DFT results

crystal & space group & case & theory & result \\
\hline
(010) M'-YTaO$_{4}$ surface & - & 5.5 Å slab & LDA & ionization potential 7.8 eV \\
GeC$_{7}$ & No. 215 & - & SevenNet-0 (machine-learned potential) & volume 7 Å³ per atom \\